Simulation summary

With diffusion Monte Carlo on cohesion (with LDA's fixed nodes, against r²SCAN), we obtain for cristobalite-type PON in I2_12_12_1 a cohesive energy correction ΔE_coh from diffusion quantum Monte Carlo of -0.02 eV atom⁻¹.
With rev-vdW-DF2, we obtain for LaSbS in P4/nmm a mean atomic volume of 26.2 A^3/atom.
Calculations on a (101) slab of LiCsF2 in I4/mcm with r²SCAN (remark: perhaps lowered by a distortion) yield a γ_surf of 0.26 J/m².
Calculations on NbRuS4 in Imm2 with r²SCAN+rVV10 yield a computed electronic band gap of 0.00 eV.
Calculations on Mg4Co6PdAs6 in Im-3m with r²SCAN+rVV10 yield a volumetric mass density of 6.98 g cm⁻³, an energy relative to the most stable decomposition products of 90 meV/atom, an E_coh of 3.87 eV atom⁻¹ and a total density of states (TDOS) at EF of 0.26 per eV per atom.
Calculations on Ti5Li2Se8 in Cm (double counting: fixed, bands: r2scan, kelvin: 600) with r²SCAN+DMFT at 600 K with a fixed double counting yield a spectral weight on magnetic ions normalised to the total at the poorer edge of the DMFT energy gap, assigned 0 if there is no gap or a broad band sets it of 0.00 %.
Calculations on a (01-12) slab of FeMnGe in P-3m1 with r²SCAN yield a γ_surf of 1.34 J/m².
Calculations on Cd3Cu2O5 in C2/c (start: r²SCAN+U) with spin-polarised G0W0@r²SCAN+U yield a r²SCAN+U-based G₀W₀ offset of the lowest unoccupied d level above the conduction band edge of 1.81 eV.
Calculations on TaCoZn3N4 in Cmm2 with r²SCAN yield a mean atomic volume of 12.5 A^3/atom.
With r²SCAN+U, we obtain for MoVSiO5 in C2/c a largest atom-resolved magnetic moment of 1.73 Bohr magnetons, a magnetisation μ0M of 0.00 T and an energy by which FM order is favored over the best competing order of -170 meV per magnetic atom.
Calculations on Co9Lu2Dy in R-3m with r²SCAN (remark: 4f moments left out) yield an energy of antiparallel relative to parallel spins with identical cell and atomic positions of 70.8 meV per magnetic atom, a change in ferromagnetic stabilization energy per 1% increase in volume of -0.11 meV per magnetic atom, a ferromagnetic moment size normalised to that in the antiparallel configuration of 1.06 and an excess volume ΔV/V of the FM configuration over the antiparallel configuration of -0.07 %.
With r²SCAN+U, we obtain for InFeNiZnO5 in P3m1 a G-modulus of 48 GPa and a Young's modulus E of 131 GPa.